Simulation summary

compound	space group	theory	shear modulus [GPa]	Young's modulus [GPa]
BaAu5	P6/mmm	r2SCAN+rVV10	21	58
CaPtSi3	No. 107	DFT-PBEsol	46	122
Hf2GaSi	No. 38	DFT-r2SCAN	89	223
AcHg2	No. 191	DFT-r2SCAN	24	62
Sc3Bi2Te	No. 139	DFT-r2SCAN	38	96
ilmenite NiTiO3	No. 148	r2SCAN+U	92	240
Ba5Sb2O2	Cc	r2SCAN+rVV10	15	39
Gd2W3O12	Pbcn	r2SCAN+U	15	40
CdZn4Se5	No. 82	DFT-r2SCAN	26	69
CsPt2S3	R-3m	DFT-r2SCAN	16	43
ZnTaO3	No. 2	r2SCAN+rVV10	48	130
BaCaAg3	No. 63	DFT-r2SCAN	16	41
Cu2InAlTe4	No. 82	DFT-r2SCAN	24	63
Au2Sb3	No. 194	r2SCAN+D4	26	72
SnAs2S6	No. 146	r2SCAN+rVV10	15	37
LiSn4Se8	F-43m	DFT-r2SCAN	18	46
Cu2SiS3	No. 36	DFT-r2SCAN	40	104
BaSrCeBiO6	No. 2	r2SCAN+rVV10	52	135
Mg3Te2S	Cc	r2SCAN+rVV10	15	41
Ca3MgTe4	No. 65	DFT-r2SCAN	27	66
CuCdAlS3	No. 21	r2SCAN+rVV10	27	72
Zr6PtBi2	No. 189	DFT-r2SCAN	59	151
PaSc3Os4	P4/mmm	DFT-r2SCAN	75	199
Co9Ge4B2	No. 121	DFT-r2SCAN	94	245